| crystal | space group | method | remark | formation enthalpy [eV per atom] |
|---|---|---|---|---|
| magnesium calcium oxide MgCaO2 | Pmmn | MS-B86bl | doubtful: it includes the strain energy of another functional's geometry | -2.64 |
| Zr4CB3 | P2/m | r2SCAN | - | -0.57 |
| WSn3S3Se5 | P3m1 | rVV10 | - | -0.30 |
| AlCo2Ga intermetallic | Fm-3m | r2SCAN | - | -0.36 |
| K4SeTe | R-3m | r2SCAN | - | -1.25 |
| indium aluminum nitride InAl4N5 | R3m | optB88-vdW | doubtful: it includes the strain energy of another functional's geometry | -1.26 |
| HgGa2S2Se2 | C2 | r2SCAN | - | -0.65 |
| BePb2SSe2 | P-3m1 | MACE-MPA-0 (machine-learned potential) | - | -0.36 |
| Si2MoWO10 | P-1 | HSE06 | - | -2.29 |
| BiScO2S | P4mm | PBEsol | - | -2.06 |
| Au2ZnSnSTe3 | Cm | r²SCAN+SOC | doubtful: it includes the strain energy of another functional's geometry | -0.19 |
| Ag2ZnSiTe4 | I-42m | rev-vdW-DF2 | - | -0.07 |
| Fr2Li3I2Br3 | C2/m | r²SCAN+D3(BJ)-ATM | - | -1.87 |
| SnZrI5Cl | P1 | PET-OMAD-S (machine-learned potential) | - | -1.00 |
| Ta4GeC2P | P-6m2 | r2SCAN | - | -0.72 |
| cesium potassium selenide CsKSe | P42/mmc | mBEEF | - | -1.20 |